First-principles data

bare Ru(0001), O atom (bonded to C and Si) of intact adsorbed Si(OEt)4, coverage 0.99 per nm² by r²SCAN ΔSCF on r²SCAN+rVV10 geometries (remark: not checked against measurements) -> initial-state part of the O 1s shift (relative to O bonded to C and Si in gaseous Si(OEt)4, after adding the adsorbate-free surface's work function) 2.67 eV
Si(100)-(2×1):H with H–Si–Si–H dimers, O atom (in COS; bonded to C) of reacted COS (inserted into a surface Si-Si bond), adsorbate coverage of 0.85 per nm² by r²SCAN ΔSCF on r²SCAN+rVV10 geometries (remark: not checked against measurements; other products may be lower) -> initial-state part of the O 1s shift (relative to O bonded to C in gaseous COS) -1.89 eV
α-cristobalite SiO2(101) with 2.4 OSiMe3 and 2.4 OH per nm², O atom (bonded to O and Si of the surface; accepting an H bond from O) of adsorbed atomic O, coverage 0.61 per nm² by r²SCAN ΔSCF on r²SCAN+rVV10 geometries (remark: its lab check passed, but had no case like this; one of several forms of this termination; at best metastable, as a reacted form is lower; a bond of the surface opens) -> initial-state part of the O 1s shift (relative to the substrate's own line) 1.68 eV
bare amorphous InGaZnO4, O atom (bonded to Ru) of intact adsorbed RuO4, coverage 0.86 per nm² by r²SCAN ΔSCF on r²SCAN+rVV10 geometries (remark: not checked against measurements; one small patch, and a learned potential made the glass) -> initial-state part of the O 1s shift (relative to O bonded to Ru in gaseous RuO4) 0.60 eV
hydroxylated alpha-phase Al2O3 (0001) with 15.3 × 10¹⁴ bridging OH groups per cm², O atom (bonded to W) of intact adsorbed WOF4, adsorbate coverage of 0.73 per nm² by r²SCAN ΔSCF on r²SCAN+rVV10 geometries (remark: not checked against measurements) -> initial-state part of the O 1s shift (relative to O bonded to W in gaseous WOF4) -1.58 eV
HfO2/SiO2 on Si(110), O atom (bonded to 2 Si at 1.64 Å with an angle of 129°; 3.0 Å from the defect's centre; 1.5 Å into the amorphous SiO2 from the Si/SiO2 interface at the channel's upper face) at a Si dangling bond (backed by three Si, a centre of the Pb family) (charge 0; spin moment 1 μB; 0.9 Å into the Si from the Si/SiO2 interface at the channel's upper face) in a stack by PBEsol ΔSCF on HSE06 geometries (remark: atoms' shifts narrowly missed their lab check; one small model of the interface) -> initial-state part of the O 1s shift (relative to the mean line inside the amorphous SiO2 on the channel's upper face without the defect) -0.08 eV, final-state (screening) part of the O 1s shift (relative to the mean line inside the amorphous SiO2 on the channel's upper face without the defect) -0.39 eV
amorphous InGaZn4O7 capped with amorphous Al2O3, O atom (bonded to 2 Al at 1.84 to 1.94 Å and 2 Zn at 2.04 to 2.09 Å; 3.1 Å from the defect's centre; 0.1 Å into the amorphous Al2O3 from the interface) at C on O's site with added H (charge 0; spin moment 1 μB; 1.4 Å into the amorphous InGaZn4O7 from the interface) in a stack by PBEsol ΔSCF on HSE06 geometries (remark: atoms' shifts narrowly missed their lab check; one small model of the interface; includes a wider rearrangement of the stack; a lower structure may be missing) -> initial-state part of the O 1s shift (relative to the same atom without the defect) 0.09 eV, final-state (screening) part of the O 1s shift (relative to the same atom without the defect) -0.16 eV
pristine AlN (10-10) facet, O atom (bonded to H and O; donating an H bond to N) of intact adsorbed H2O2, adsorbate coverage of 1.08 per nm² by r²SCAN ΔSCF on r²SCAN+rVV10 geometries (remark: not checked against measurements; at best metastable, as a reacted form is lower) -> initial-state part of the O 1s shift (relative to O bonded to H and O in gaseous H2O2) -0.20 eV